DFT results

Task: estimate the PBE0-D3(BJ)//ωB97X-D3(BJ) result for gaseous ZrCl2Br2 (name: dibromodichlorozirconium).
Answer: first vertical ionization energy 10.69 eV

Q: What does B2GP-PLYP-D3(BJ)//ωB97X-D3(BJ) give for gaseous Ru(dmbd)(CO)2 (name: dicarbonyl(2,3-dimethylbutadiene)ruthenium) (remark: not checked against measurements)?
A: The first vertical ionization energy is 8.08 eV, the IP_ad is 7.19 eV, the vertical electron affinity (VEA) is 0.92 eV, the adiabatic electron affinity is 1.25 eV and the negative-ion vertical detachment energy is 1.48 eV.

Q: What does ωB97M-V//ωB97X-D3(BJ) give for gaseous PH2(NHtBu) (name: (tert-butylamino)phosphine) (remark: not checked against measurements)?
A: The first vertical ionization energy is 8.96 eV and the IP_ad is 7.92 eV.

Q: What does CCSD(T)//ωB97X-D3(BJ) give for gaseous SiCl2(SH) (name: dichloro(sulfanyl)silicon) (remark: not checked against measurements)?
A: The first vertical ionization energy is 8.56 eV, the IP_ad is 7.36 eV, the vertical electron affinity (VEA) is 1.73 eV, the adiabatic electron affinity is 2.70 eV and the negative-ion vertical detachment energy is 3.60 eV.

Q: What does B2GP-PLYP-D3(BJ)//ωB97X-D3(BJ) give for gaseous MoCl3(NEtMe) (name: trichloro(ethylmethylamido)molybdenum) (remark: not checked against measurements; spin-contaminated)?
A: The first vertical ionization energy is 7.99 eV and the IP_ad is 7.42 eV.

Q: What does CCSD(T)//ωB97X-D3(BJ) give for gaseous BH2(CO) (name: carbonyldihydridoboron) (remark: not checked against measurements)?
A: The first vertical ionization energy is 8.76 eV, the IP_ad is 8.45 eV, the vertical electron affinity (VEA) is 1.02 eV, the adiabatic electron affinity is 1.19 eV and the negative-ion vertical detachment energy is 1.28 eV.

Task: estimate the ωB97M-V//ωB97X-D3(BJ) result for gaseous AsEt3 (name: triethylarsine).
Answer: first vertical ionization energy 8.29 eV and IP_ad 7.65 eV

Q: What does B2GP-PLYP-D3(BJ)//ωB97X-D3(BJ) give for gaseous MoCl2(CO)3 (name: tricarbonyldichloromolybdenum) (remark: not checked against measurements; a ground state's spin is unsure)?
A: The first vertical ionization energy is 8.84 eV, the IP_ad is 8.29 eV, the vertical electron affinity (VEA) is 2.45 eV and the adiabatic electron affinity is 3.33 eV.

Task: estimate the ωB97M-V//ωB97X-D3(BJ) result for gaseous NbMe5 (name: pentamethylniobium) (remark: not checked against measurements).
Answer: first vertical ionization energy 9.01 eV, IP_ad 7.84 eV, vertical electron affinity (VEA) 0.61 eV, adiabatic electron affinity 0.96 eV and negative-ion vertical detachment energy 1.22 eV

Q: What does ωB97M-V//ωB97X-D3(BJ) give for gaseous GaH2(NEtMe) (name: (ethylmethylamido)dihydridogallium)?
A: The first vertical ionization energy is 8.21 eV.

Q: What does ωB97M-V//ωB97X-D3(BJ) give for gaseous YBr3 (name: yttrium tribromide) (remark: not checked against measurements)?
A: The first vertical ionization energy is 10.70 eV, the IP_ad is 9.88 eV, the vertical electron affinity (VEA) is 1.48 eV, the adiabatic electron affinity is 1.61 eV and the negative-ion vertical detachment energy is 1.72 eV.

Task: estimate the ωB97M-V//ωB97X-D3(BJ) result for gaseous AlH(NHMe) (name: hydrido(methylamido)aluminium) (remark: not checked against measurements).
Answer: first vertical ionization energy 7.47 eV, IP_ad 6.61 eV, vertical electron affinity (VEA) 0.70 eV, adiabatic electron affinity 1.08 eV and negative-ion vertical detachment energy 1.34 eV

Task: estimate the r2SCAN-D4//ωB97X-D3(BJ) result for gaseous Ru(CO)4(OH2) (name: aquatetracarbonylruthenium) (remark: not checked against measurements).
Answer: first vertical ionization energy 8.01 eV, IP_ad 7.11 eV, vertical electron affinity (VEA) 1.03 eV, adiabatic EA (anion relaxes to weakly associated fragments) 2.04 eV and anion VDE (anion is a weakly bound complex of fragments) 3.26 eV

Q: What does B2GP-PLYP-D3(BJ)//ωB97X-D3(BJ) give for gaseous HfF(NMe2)3 (name: tris(dimethylamido)fluorohafnium) (remark: not checked against measurements)?
A: The first vertical ionization energy is 8.08 eV and the IP_ad is 7.27 eV.

Task: estimate the B2GP-PLYP-D3(BJ)//ωB97X-D3(BJ) result for gaseous Mo(O)H2 (name: dihydridooxomolybdenum) (remark: not checked against measurements).
Answer: first vertical ionization energy 9.45 eV, IP_ad 8.16 eV and vertical electron affinity (VEA) 1.23 eV

Q: What does r2SCAN-D4//ωB97X-D3(BJ) give for gaseous HfI3 (name: hafnium triiodide) (remark: not checked against measurements)?
A: The first vertical ionization energy is 7.42 eV and the IP_ad is 7.30 eV.

Task: estimate the B2GP-PLYP-D3(BJ)//ωB97X-D3(BJ) result for gaseous HfF4(NCMe) (name: (acetonitrile)tetrafluorohafnium) (remark: not checked against measurements; an electronic state is unsure).
Answer: first vertical ionization energy 13.79 eV

Q: What does B2GP-PLYP-D3(BJ)//ωB97X-D3(BJ) give for gaseous Ta(NEtMe)2 (name: bis(ethylmethylamido)tantalum) (remark: not checked against measurements)?
A: The first vertical ionization energy is 5.65 eV.

Q: What does CCSD(T)//ωB97X-D3(BJ) give for gaseous Ba(OH) (name: hydroxobarium) (remark: not checked against measurements)?
A: The first vertical ionization energy is 4.54 eV, the IP_ad is 4.53 eV, the vertical electron affinity (VEA) is 0.69 eV, the adiabatic electron affinity is 0.74 eV and the negative-ion vertical detachment energy is 0.73 eV.

Task: estimate the r2SCAN-D4//ωB97X-D3(BJ) result for gaseous V(O)H2 (name: dihydridooxovanadium) (remark: not checked against measurements).
Answer: first vertical ionization energy 9.33 eV, adiabatic ionisation potential (AIP) for forming the rearranged cation 7.68 eV, vertical electron affinity (VEA) 1.06 eV, adiabatic electron affinity 1.80 eV and negative-ion vertical detachment energy 2.07 eV

Q: What does r2SCAN-D4//ωB97X-D3(BJ) give for gaseous ZrCl4(SMe2) (name: tetrachloro(dimethyl sulfide)zirconium) (remark: not checked against measurements)?
A: The first vertical ionization energy is 9.48 eV, the AIE (cation is a loosely bound fragment complex) is 8.71 eV, the vertical electron affinity (VEA) is 0.80 eV, the adiabatic electron affinity is 1.23 eV and the negative-ion vertical detachment energy is 1.53 eV.

Q: What does ωB97M-V//ωB97X-D3(BJ) give for gaseous CuClBr (name: bromochlorocopper)?
A: The first vertical ionization energy is 10.58 eV.

Task: estimate the ωB97M-V//ωB97X-D3(BJ) result for gaseous Ir(NH3) (name: ammineiridium) (remark: not checked against measurements).
Answer: first vertical ionization energy 6.72 eV, IP_ad 6.73 eV, adiabatic EA (anion relaxes to weakly associated fragments) 0.70 eV and anion VDE (anion is a weakly bound complex of fragments) 1.64 eV

Task: estimate the CCSD(T)//ωB97X-D3(BJ) result for gaseous SnFBr2 (name: dibromofluorotin) (remark: not checked against measurements).
Answer: first vertical ionization energy 9.49 eV, IP_ad 8.65 eV, vertical electron affinity (VEA) 3.40 eV, adiabatic electron affinity 4.09 eV and negative-ion vertical detachment energy 4.50 eV

Q: What does r2SCAN-D4//ωB97X-D3(BJ) give for gaseous Ta(CF3)F4 (name: tetrafluoro(trifluoromethyl)tantalum) (remark: not checked against measurements)?
A: The first vertical ionization energy is 11.58 eV, the IP_ad is 9.63 eV, the vertical electron affinity (VEA) is 0.56 eV, the adiabatic electron affinity is 1.63 eV and the negative-ion vertical detachment energy is 2.93 eV.

Task: estimate the B2GP-PLYP-D3(BJ)//ωB97X-D3(BJ) result for gaseous TaCpCl4 (name: tetrachloro(cyclopentadienyl)tantalum) (remark: not checked against measurements).
Answer: first vertical ionization energy 9.86 eV, IP_ad 9.19 eV, vertical electron affinity (VEA) 1.95 eV, adiabatic electron affinity 2.21 eV and negative-ion vertical detachment energy 2.38 eV

Q: What does CCSD(T)//ωB97X-D3(BJ) give for gaseous SnHMe3 (name: hydridotrimethyltin) (remark: not checked against measurements)?
A: The first vertical ionization energy is 9.93 eV and the IP_ad is 8.95 eV.

Task: estimate the r2SCAN-D4//ωB97X-D3(BJ) result for gaseous GaMeI2 (name: diiodo(methyl)gallium) (remark: this method's mean absolute error is over its lab check's limit).
Answer: first vertical ionization energy 8.96 eV

Task: estimate the PBE0-D3(BJ)//ωB97X-D3(BJ) result for gaseous BMe(AsH3) (name: (arsine)(methyl)boron) (remark: not checked against measurements; a ground state's spin is unsure).
Answer: first vertical ionization energy 7.56 eV and IP_ad 6.23 eV

Task: estimate the r2SCAN-D4//ωB97X-D3(BJ) result for gaseous CoCl2(NH2) (name: amidodichlorocobalt) (remark: not checked against measurements).
Answer: first vertical ionization energy 9.54 eV, IP_ad 9.49 eV, vertical electron affinity (VEA) 2.62 eV and adiabatic electron affinity 2.84 eV

Task: estimate the B2GP-PLYP-D3(BJ)//ωB97X-D3(BJ) result for gaseous B(NCO)3 (name: tris(isocyanato)borane) (remark: not checked against measurements).
Answer: first vertical ionization energy 11.47 eV, IP_ad 10.94 eV, adiabatic electron affinity 0.59 eV and negative-ion vertical detachment energy 1.40 eV

Task: estimate the r2SCAN-D4//ωB97X-D3(BJ) result for gaseous AlCl2(PH3) (name: dichloro(phosphine)aluminium) (remark: not checked against measurements).
Answer: first vertical ionization energy 7.49 eV, IP_ad 6.40 eV, vertical electron affinity (VEA) 0.88 eV, adiabatic EA (anion relaxes to weakly associated fragments) 1.65 eV and anion VDE (anion is a weakly bound complex of fragments) 2.76 eV